DFT results

C on O's site with added H near the interface of amorphous Al2O3 on β-Ga2O3(-201), β-Ga$_2$O$_3$, 0.8 Å from interface 1 by r²SCAN (remark: one site in one model; not checked against measurements) => binding energy (positive if bound) relative to interstitial H 4.3 Å into the β-Ga2O3 (Fermi level at the CBM of β-Ga2O3) 2.16 eV